Calculated properties

GaAl2C (P63/mmc), Si substituting for Ga, 25% Si; DFT-r2SCAN; lattice constant a 3.048 Å; lattice constant c 13.09 Å; mean distance from the doped site to its 12 nearest neighbours 2.910 Å; change in volume per atom -1.265 %
AlLa4Sn3 (Pmm2, No. 25); DFT-r2SCAN; lattice constant a 4.416 Å; lattice constant b 4.817 Å; lattice constant c 11.95 Å
Bi2O10Se3 (C2/c, No. 15), magnesium substitutional on bismuth, 1/4 substitution; DFT-HSE06; lattice constant a 15.83 Å; lattice constant b 7.876 Å; lattice constant c 8.068 Å; mean distance from the doped site to its 7 nearest neighbours 2.391 Å; change in volume per atom -0.654 %
SY, (001)-oriented film, ≈11-Å-thick layer; DFT-PBEsol; lattice constant a 3.858 Å; mean distance to the nearest neighbour 2.689 Å; height between the outermost atoms 8.550 Å
Ge5SiSn6 (P3m1, No. 156), antimony substitutional on tin (site 4 of 6), 1/24 substitution; DFT-r2SCAN; lattice constant a 4.316 Å; lattice constant c 21.37 Å; mean distance from the doped site to its 4 nearest neighbours 2.782 Å; change in volume per atom 0.219 %
Mn3N, (11-20)-oriented film, ≈8-Å-thick layer; DFT-PBEsol (remark: doubtful); lattice constant a 4.424 Å; lattice constant b 6.330 Å; mean distance to the nearest neighbour 2.006 Å; height between the outermost atoms 6.542 Å
FeI4Rb2 (P21, No. 4), chlorine substitutional on iodine (site 1 of 4), 1/16 substitution; DFT-r2SCAN; lattice constant a 7.825 Å; lattice constant b 8.186 Å; lattice constant c 10.21 Å; mean distance from the doped site to its nearest neighbour 2.280 Å; change in volume per atom -1.889 %
Cl4K2O2Os (I4/mmm, No. 139); DFT-HSE06; lattice constant a 7.129 Å; lattice constant c 8.849 Å; vs measured: a = 7, c = 8.77 Å (S1_2)
CrIr (P-6m2); DFT-r2SCAN; lattice constant a 2.664 Å; lattice constant c 4.193 Å; density 15.74 g/cm³; mean distance to the nearest neighbour 2.600 Å; shortest distance between two atoms 2.600 Å
CdSn5Te6 (C2/m, No. 12); DFT-r2SCAN; lattice constant a 7.737 Å; lattice constant b 13.41 Å; lattice constant c 7.745 Å; density 6.448 g/cm³; mean distance to the nearest neighbour 3.123 Å; β of the conventional cell 109.4 °
Sn2GeSi3N8 (C2/m), Ga substituting for Ge, 1 in 4; DFT-r2SCAN; lattice constant a 10.06 Å; lattice constant b 5.884 Å; lattice constant c 5.854 Å; mean distance from the doped site to its 6 nearest neighbours 2.089 Å; change in volume per atom 0.156 %
Hf3Ge2 (P4/mbm), La substituting for Hf (4-fold site), 1 in 18; DFT-r2SCAN; lattice constant a 7.213 Å; lattice constant c 3.679 Å; mean distance from the doped site to its 4 nearest neighbours 2.915 Å; change in volume per atom 2.125 %
GaN, rhodium substitutional on gallium, 1/18 substitution; DFT-r2SCAN; lattice constant a 3.189 Å; lattice constant c 5.220 Å; mean distance from the doped site to its 4 nearest neighbours 2.063 Å; change in volume per atom 1.094 %
PdSi2Y3Zn3 (P-62m, No. 189); DFT-r2SCAN; lattice constant a 6.864 Å; lattice constant c 4.229 Å; density 6.019 g/cm³; mean distance to the nearest neighbour 2.727 Å; shortest distance between two atoms 2.663 Å
CsF3Na2 (Immm, No. 71); DFT-HSE06; lattice constant a 3.968 Å; lattice constant b 4.579 Å; lattice constant c 11.73 Å; density 3.676 g/cm³; mean distance to the nearest neighbour 2.384 Å; shortest distance between two atoms 2.245 Å
Te6Zr5 (P-3m1, No. 164), tungsten substitutional on zirconium (site 2 of 4), 1/15 substitution; DFT-r2SCAN; lattice constant a 11.76 Å; lattice constant c 7.128 Å; mean distance from the doped site to its 6 nearest neighbours 2.847 Å; change in volume per atom -1.347 %